DFT results

the reaction N2H4* → 2 NH2* on Ru(10-15) precovered with 1.8 (Cp) per nm², 1.69 nm² cell by harmonic transition-state theory on rev-vdW-DF2 (remark: this method missed its lab check on clean surfaces' barriers; any barrier to entering the layer is left out) -> log10 of the probability of reaction per impinging gas molecule at 300 °C, provided the layer does not block it 0.0
N<sub>2</sub>H<sub>4</sub>(ads) → NH<sub>2</sub>NH(ads) + H(ads) on Ir(211) at a F precoverage of 12.8 nm⁻², A = 1.09 nm² by harmonic transition-state theory on optB88-vdW//rev-vdW-DF2 (remark: the same calculation in rev-vdW-DF2 missed its lab check on clean surfaces' barriers; any barrier to entering the layer is left out) -> log10 of the probability of reaction per impinging gas molecule at 300 °C, provided the layer does not block it 0.0
CH<sub>3</sub>CH(CH<sub>3</sub>)OH* dissociation to CH<sub>3</sub>CH(CH<sub>3</sub>)O* and H* on the Mo(110) surface with 2.3 preadsorbed EtCp ligands per nm², A = 1.75 nm² by harmonic transition-state theory on optB88-vdW//rev-vdW-DF2 (remark: the same calculation in rev-vdW-DF2 missed its lab check on clean surfaces' barriers; any barrier to entering the layer is left out; may be too fast, as any rise to the separated fragments isn't counted) -> log10 of the probability of reaction per impinging gas molecule at 300 °C, provided the layer does not block it -0.2